First-principles data

Hf2InP (P6_3/mmc, No. 194); HSE06; density of states within about 0.2 eV of the Fermi level 0.217 states/eV per atom
ordered LuMo0.5W0.5N3 (R3, No. 146); r²SCAN; lattice constant a 5.478 Å; lattice constant c 14.12 Å; density 9.690 g/cm³; mean distance to the nearest neighbour 1.948 Å
ordered SrS0.25Se0.75 (Cmmm, No. 65); PET-OMAD-S (machine-learned potential); volume 29 Å³/atom
V3Mo2 (R-3m, No. 166); OFR2 (remark: doubtful: it includes the strain energy of another functional's geometry); formation energy -0.1 eV/atom
OsIn2 (Fddd, No. 70); MACE-MPA-0 (machine-learned potential); formation energy 0.4 eV/atom
Ru2Co2Ag (I4mm); PBEsol; volume 13 Å³/atom
MoTeSe (Pmn21); rSCAN (remark: doubtful: it includes the strain energy of another functional's geometry); formation energy -0.3 eV/atom
TaGeSe2 (P6_3/mmc, No. 194); BEEF-vdW; density of states within about 0.2 eV of the Fermi level 0.478 states/eV per atom